First-principles data

Q: What does r²SCAN molecular dynamics give for the recoil ejection of TiH from the surface of (100) surface of TiN, initially bare, with 1.4 hydrogen atoms added per square nanometer (single trajectory, recoil energy 8.95 eV, whole TiH group kicked along the outward surface normal, 5 Ti–N bonds to the surface, group's Ti atom 1.75 Å below the topmost atom, 0.71 nm² cell, 0 K)?
A: The sphere-integrated magnetic moment on the TiH fragment after 8.8 fs is 0.00 Bohr magnetons, the sphere-integrated magnetic moment on the TiH fragment after 19.3 fs is 0.76 Bohr magnetons, the sphere-integrated magnetic moment on the TiH fragment after 29.8 fs is 1.27 Bohr magnetons, the sphere-integrated magnetic moment on the TiH fragment after 43.3 fs is 1.59 Bohr magnetons, the sphere-integrated magnetic moment on the TiH fragment after 62.8 fs is 1.97 Bohr magnetons and the sphere-integrated magnetic moment on the TiH fragment after 88.3 fs is 2.04 Bohr magnetons.